First-principles data

1. Br<sub>2</sub>HK (R-3m), on the lattice of KHCl2: r²SCAN lowest optical-branch frequency at the BZ center (negative for an imaginary mode) 77.09 cm⁻¹, average ε<sub>∞</sub> 2.494, directionally averaged long-wavelength refractive index 1.579, birefringence n<sub>∥</sub> − n<sub>⊥</sub> relative to the optic axis 0.262
2. AlCo<sub>2</sub>Si<sub>2</sub> (P-3m1), +3% biaxial strain in the (0001) plane: LDA density of electronic states g(E) within roughly 0.2 eV on either side of the Fermi level 0.329 states/eV per atom, strain energy 24.29 meV atom⁻¹, ⟨σ<sub>∥</sub>⟩ (tension positive) 10.43 GPa
3. Al<sub>2</sub>NP (P-4m2), -2.4% uniaxial strain along [100]: GGA-PBEsol c 4.955 Å, volumetric mass density 2.805 g/cm3, mean nearest-neighbour distance 2.048 Å, smallest first-neighbour distance of aluminum 1.961 Å, largest Al–ligand distance in the first coordination shell 1.982 Å, mean transverse strain ε<sub>trans</sub> 0.819 %
4. AlB<sub>3</sub>GaN<sub>5</sub> (R3m): LDA volume per atom 8 A^3/atom
5. AtO<sub>6</sub>RbSr<sub>2</sub> (R-3): r2SCAN+D3(BJ)-ATM static relative permittivity 9
6. O<sub>8</sub>SiZr<sub>3</sub> (I-42m): r²SCAN average ε<sub>∞</sub> 4.617, directionally averaged long-wavelength refractive index 2.149, birefringence n<sub>∥</sub> − n<sub>⊥</sub> relative to the optic axis -0.069
7. Ta3VO10 (P1): BEEF-vdW (remark: doubtful) m<sub>e</sub>* 5.33 m0
8. AsClSe (P6<sub>3</sub>mc): PBEsol+D3(BJ) m<sub>e</sub>* 0.28 m0